Crystal	Space group	System	Functional	Result
RuNbO4	C2/m	double counting: following, bands: pbesol, kelvin: 600	PBEsol+DMFT at 600 K, paramagnetic	paramagnetic DMFT band gap 0.0 eV; m*/m_DFT from DMFT 2.32; coefficient of the T-linear electronic heat capacity per formula unit in DMFT 26.8 mJ/(mol K²); long-time local moment from DMFT 0.68 Bohr magnetons; DMFT local moment μ_loc (instantaneous) 1.398 Bohr magnetons
HfFeSb	Pnma	-	PBEsol+DMFT at 600 K with a fixed double counting, paramagnetic	paramagnetic DMFT band gap 0.0 eV; m*/m_DFT from DMFT 2.14; coefficient of the T-linear electronic heat capacity per formula unit in DMFT 18.6 mJ/(mol K²); largest DMFT instantaneous local moment m_inst along the spin quantisation axis 1.87 Bohr magnetons; largest dynamically screened local magnetic moment along a single axis in the paramagnetic phase (DMFT) 0.82 Bohr magnetons
Ti3SnC2 MAX phase	P63/mmc	-	PBEsol+DMFT at 600 K with a fixed double counting, paramagnetic	paramagnetic DMFT band gap 0.0 eV; m*/m_DFT from DMFT 1.12; coefficient of the T-linear electronic heat capacity per formula unit in DMFT 5.6 mJ/(mol K²); largest DMFT instantaneous local moment m_inst along the spin quantisation axis 1.56 Bohr magnetons; largest dynamically screened local magnetic moment along a single axis in the paramagnetic phase (DMFT) 0.07 Bohr magnetons
IrMn5	Cmmm, #65	-	r2SCAN+DMFT at 600 K with a fixed double counting, paramagnetic	paramagnetic DMFT band gap 0.0 eV; largest DMFT instantaneous local moment m_inst along the spin quantisation axis 3.46 Bohr magnetons; largest dynamically screened local magnetic moment along a single axis in the paramagnetic phase (DMFT) 3.20 Bohr magnetons
FeMn3Si4	R3, #146	-	PBEsol+DMFT at 600 K with a fixed double counting, paramagnetic	paramagnetic DMFT band gap 0.0 eV; m*/m_DFT from DMFT 1.83; coefficient of the T-linear electronic heat capacity per formula unit in DMFT 39.7 mJ/(mol K²); largest DMFT instantaneous local moment m_inst along the spin quantisation axis 2.00 Bohr magnetons; largest dynamically screened local magnetic moment along a single axis in the paramagnetic phase (DMFT) 0.74 Bohr magnetons
GaTiGe	Cmcm, #63	-	PBEsol+DMFT at 600 K with a fixed double counting, paramagnetic	paramagnetic DMFT band gap 0.0 eV; m*/m_DFT from DMFT 1.16; coefficient of the T-linear electronic heat capacity per formula unit in DMFT 4.4 mJ/(mol K²); largest DMFT instantaneous local moment m_inst along the spin quantisation axis 1.64 Bohr magnetons; largest dynamically screened local magnetic moment along a single axis in the paramagnetic phase (DMFT) 0.14 Bohr magnetons
Zn4Fe3	P6_3/m, #176	-	r2SCAN+DMFT at 600 K with a fixed double counting, paramagnetic	paramagnetic DMFT band gap 0.0 eV; largest DMFT instantaneous local moment m_inst along the spin quantisation axis 2.19 Bohr magnetons; largest dynamically screened local magnetic moment along a single axis in the paramagnetic phase (DMFT) 1.60 Bohr magnetons
Ba3Ni7B2	R-3m	-	PBEsol+DMFT at 600 K with a fixed double counting, paramagnetic	paramagnetic DMFT band gap 0.0 eV; m*/m_DFT from DMFT 1.27; coefficient of the T-linear electronic heat capacity per formula unit in DMFT 16.3 mJ/(mol K²); largest DMFT instantaneous local moment m_inst along the spin quantisation axis 0.97 Bohr magnetons; largest dynamically screened local magnetic moment along a single axis in the paramagnetic phase (DMFT) 0.06 Bohr magnetons
Pt5Mn3	Cmmm, #65	-	r2SCAN+DMFT at 600 K with a fixed double counting, paramagnetic	paramagnetic DMFT band gap 0.0 eV; largest DMFT instantaneous local moment m_inst along the spin quantisation axis 4.04 Bohr magnetons; largest dynamically screened local magnetic moment along a single axis in the paramagnetic phase (DMFT) 3.90 Bohr magnetons
NiFe2B	Pnma, #62	-	r2SCAN+DMFT at 600 K with a fixed double counting, paramagnetic	paramagnetic DMFT band gap 0.0 eV; largest DMFT instantaneous local moment m_inst along the spin quantisation axis 2.04 Bohr magnetons; largest dynamically screened local magnetic moment along a single axis in the paramagnetic phase (DMFT) 1.06 Bohr magnetons
Ni6La12Te	Im-3, #204	-	PBEsol+DMFT at 600 K with a fixed double counting, paramagnetic	paramagnetic DMFT band gap 0.0 eV; m*/m_DFT from DMFT 1.00; coefficient of the T-linear electronic heat capacity per formula unit in DMFT 54.0 mJ/(mol K²); largest DMFT instantaneous local moment m_inst along the spin quantisation axis 1.01 Bohr magnetons; largest dynamically screened local magnetic moment along a single axis in the paramagnetic phase (DMFT) 0.00 Bohr magnetons
CrKF3	C2/m, #12	u: 3.0, double counting: following, bands: pbesol, kelvin: 600	PBEsol+DMFT at 600 K with U = 3 eV, paramagnetic	paramagnetic DMFT band gap 1.9 eV; largest dynamically screened local magnetic moment along a single axis in the paramagnetic phase (DMFT) 3.91 Bohr magnetons; largest DMFT instantaneous local moment m_inst along the spin quantisation axis 3.95 Bohr magnetons
D019 Ti3In	P63/mmc	-	PBEsol+DMFT at 600 K with a fixed double counting, paramagnetic	paramagnetic DMFT band gap 0.0 eV; m*/m_DFT from DMFT 1.32; coefficient of the T-linear electronic heat capacity per formula unit in DMFT 11.5 mJ/(mol K²); largest DMFT instantaneous local moment m_inst along the spin quantisation axis 1.69 Bohr magnetons; largest dynamically screened local magnetic moment along a single axis in the paramagnetic phase (DMFT) 0.25 Bohr magnetons
Mn3MoB4	Pm, #6	-	r2SCAN+DMFT at 600 K with a fixed double counting, paramagnetic	paramagnetic DMFT band gap 0.0 eV; largest DMFT instantaneous local moment m_inst along the spin quantisation axis 2.42 Bohr magnetons; long-time local moment from DMFT 1.62 Bohr magnetons
δ′-Ti2N	-	-	r2SCAN+DMFT at 600 K with a fixed double counting, paramagnetic	paramagnetic DMFT band gap 0.0 eV; m*/m_DFT from DMFT 1.16; coefficient of the T-linear electronic heat capacity per formula unit in DMFT 3.4 mJ/(mol K²); largest DMFT instantaneous local moment m_inst along the spin quantisation axis 1.54 Bohr magnetons; largest dynamically screened local magnetic moment along a single axis in the paramagnetic phase (DMFT) 0.06 Bohr magnetons
Al2CuMn	I4/mmm, #139	double counting: fixed, bands: r2scan, kelvin: 600	r2SCAN+DMFT at 600 K with a fixed double counting, paramagnetic	paramagnetic DMFT band gap 0.0 eV; largest dynamically screened local magnetic moment along a single axis in the paramagnetic phase (DMFT) 1.67 Bohr magnetons; largest DMFT instantaneous local moment m_inst along the spin quantisation axis 2.37 Bohr magnetons